DFT results

| Formula | Space group | System | Functional | Remark | Result |
|---|---|---|---|---|---|
| 4H-SiC | P6₃mc | Sc_Si–B_Si pair, 4H polytype, charge 0, C1 symmetry, atom: the defect's B, with 4 C as neighbours | r²SCAN | - | single-atom (Einstein) wavenumber (stiffest axis, with all other atoms held) 787 cm-1; single-atom (Einstein) wavenumber (middle axis, with all other atoms held) 708 cm-1; single-atom (Einstein) wavenumber (softest axis, with all other atoms held) 528 cm-1 |
| zinc-blende GaAs | F4̄3m | Cl_As center, charge 0, C2v symmetry, atom: the defect's Cl, with 4 Ga as neighbours | RPBE at r2SCAN's lattice | - | single-atom (Einstein) wavenumber (stiffest axis, with all other atoms held, 64-site cell, one k-point) 209 cm-1 |
| bixbyite In₂O₃ | - | N_O–Ga_In pair, charge +2, C1 symmetry, atom: the defect's N, with 1 O, 1 Ga and 1 In as neighbours | r²SCAN | - | single-atom (Einstein) wavenumber (stiffest axis, with all other atoms held) 783 cm-1; single-atom (Einstein) wavenumber (middle axis, with all other atoms held) 571 cm-1; single-atom (Einstein) wavenumber (softest axis, with all other atoms held) 275 cm-1 |
| wurtzite AlN | P6₃mc | Si_Al center, charge -1, Cs symmetry, atom: the defect's Si, with 3 N and 2 Al as neighbours | r²SCAN | - | single-atom (Einstein) wavenumber (stiffest axis, with all other atoms held) 536 cm-1; single-atom (Einstein) wavenumber (middle axis, with all other atoms held) 516 cm-1; single-atom (Einstein) wavenumber (softest axis, with all other atoms held) 375 cm-1 |
| HfZrO₄ | Pc | Al_Zr center, polar orthorhombic phase, Hf and Zr in alternate (001) planes, charge -1, C1 symmetry, atom: the defect's Al, with 6 O as neighbours | r²SCAN | - | single-atom (Einstein) wavenumber (stiffest axis, with all other atoms held) 371 cm-1; single-atom (Einstein) wavenumber (middle axis, with all other atoms held) 339 cm-1; single-atom (Einstein) wavenumber (softest axis, with all other atoms held) 328 cm-1; single-atom (Einstein) wavenumber (stiffest axis, with all other atoms held, 96-site cell, one k-point) 370 cm-1 |
| m-ZrO₂ | - | Y_Zr–C_O pair, charge 0, at a 3-fold site of O, C1 symmetry, atom: the defect's C, with 1 O and 2 Zr as neighbours | r²SCAN | - | single-atom (Einstein) wavenumber (stiffest axis, with all other atoms held) 786 cm-1; single-atom (Einstein) wavenumber (middle axis, with all other atoms held) 560 cm-1; single-atom (Einstein) wavenumber (softest axis, with all other atoms held) 360 cm-1 |
| zinc-blende AlAs | F-43m | vacancy of As next to interstitial H, charge 0, C2v symmetry, atom: the defect's H, with 2 Al as neighbours | r²SCAN | the cell may be too small; may depend on the cell's size and k-points | single-atom (Einstein) wavenumber (stiffest axis, with all other atoms held) 1092 cm-1; single-atom (Einstein) wavenumber (middle axis, with all other atoms held) 703 cm-1; single-atom (Einstein) wavenumber (softest axis, with all other atoms held) 676 cm-1 |
| beta-Ga₂O₃ | C2/m | Oᵢ–Al_Ga pair, charge 0, at a 6-fold site of Ga and a 3-fold site of O, C1 symmetry, atom: the defect's Al, with 6 O as neighbours | r²SCAN | - | single-atom (Einstein) wavenumber (stiffest axis, with all other atoms held) 506 cm-1; single-atom (Einstein) wavenumber (middle axis, with all other atoms held) 428 cm-1; single-atom (Einstein) wavenumber (softest axis, with all other atoms held) 391 cm-1 |